Computed values

We ran PBEsol+D3(BJ) on Bi4AsO4I [#12] (uniaxial [100] strain of +0.75%) and found that its theoretical band gap is 0.0 eV.
We ran EAM (force field) on Fe3Co2Ni [P4/mmm] (+2% uniaxial strain along [001]) and found that its volume per atom is 11 A^3/atom.
We ran DFT-PBEsol on the Ag-Li compound AgLi3 [#194] and found that its formation enthalpy is -0.1 eV per atom.
When Cs2SBr3I3 [#160] is calculated with LAK (remark: doubtful: it includes the strain energy of another functional's geometry), the formation enthalpy is -1.0 eV per atom.